Calculated properties

ZnIn<sub>3</sub>AsSe<sub>4</sub> in P1, triclinic | HSE06 + SOC | σ/τ (undoped, 900 K): 0.00028 ×10¹⁸ per Ω m s